Calculated properties

Within LDA, Cr2WMoN4 [P3m1] (P3m1 order with 14% unlike pairs) (remark: doubtful: it includes the strain energy of another functional's geometry) is found to have an energy of formation of -0.77 eV/atom.